Computed values

HfSb2O5 (Pbcn), (111) surface / r2SCAN / surface energy 0.38 J/m2
O8Se2Tl3 (R-3m) / r2SCAN+rVV10 / energy of formation -0.87 eV/atom
Hf3Os2Sb2 (I4/mmm) / r2SCAN / energy of formation -0.53 eV/atom
Bi2K6O(11-1) surface (C2/m) / r2SCAN+rVV10 / surface energy 0.31 J/m2